{"compound": "beta-Ga2O3", "space_group": "C2/m", "system": "Tc on Ga's site, charge +1, spin 3/2, on the Ga site with 6 O at a mean 2.00 Å, about Cs symmetry, nucleus: Ga with 4 O at 1.82 to 1.89 Å, 3.36 Å from the atom with the most spin", "method": "HSE06", "remark": "the isotropic part lacks core polarization", "isotropic ⁶⁹Ga hyperfine coupling a [MHz]": 12.4, "axial ⁶⁹Ga hyperfine coupling b (A∥ = a + 2b) [MHz]": 1.06}